Computed values

HSEsol gives MgCd₅Si₆P₁₂ (P1) a net magnetic moment μ of 0.00 μ_B/atom.
r2SCAN predicts that Li₃N₂ (Immm) has a net magnetic moment μ of 0.00 μ_B/atom.
r2SCAN predicts that Zr₅ReOs₄ (R3̄m) has an electrical resistivity of a square nanowire 8 nm wide at room temperature (r2SCAN) of 22.6 uOhm cm.
HSE06 predicts that Sm₂GeO₅ (Pnma) has a BTE-calculated a-axis lattice thermal conductivity κL at room temperature at the HSE06 level of 4.66 W/m-K, a phononic thermal conductivity κph parallel to the crystallographic b axis at room temperature from the BTE at the HSE06 level of 7.24 W/m-K, a component of the lattice thermal conductivity tensor along c at room temperature (DFT-HSE06, BTE) of 3.78 W/m-K, a phonon mean-free-path at a normalised accumulated thermal conductivity of 0.5 at room temperature (Peierls–Boltzmann equation, HSE06) of 60.6 nm, a mean lattice contribution to the thermal conductivity at room temperature with all elements monoisotopic (Boltzmann equation, HSE06) of 5.28 W/m-K and a relative contribution of four-phonon processes to the scattering of heat-carrying modes at room temperature, from the Boltzmann transport equation with HSE06 of 4.1 %.
r2SCAN predicts that LiZrSe2 (Fd-3m) has a crystallographic density Dx of 5.27 g/cm³, an energy relative to competing phases of 49 meV per atom, a cohesive energy per atom of 4.60 eV per atom and an electronic DOS g(EF) of 0.43 per eV per atom.
r2SCAN predicts that Li₁₆Cu₃₂GaGe₃Si₁₂ (Im3̄m) has a V/N of 11.8 Å³/atom.
r2SCAN gives SrHfV₂O₈ (P1̄) a crystallographic density Dx of 5.69 g/cm³, an energy relative to competing phases of 35 meV per atom and a cohesive energy per atom of 6.40 eV per atom.
r²SCAN+U gives PtWO₄ (P1̄) a heat of formation of -1.51 eV per atom.